DFT results

We ran RPA@r2SCAN on Ti2ZrHfGe2 (Fmm2, no. 42) and found that its excess enthalpy over a mechanical mixture of I4/mmm HfTiGe and I4/mmm ZrTiGe is 0.542 meV atom⁻¹.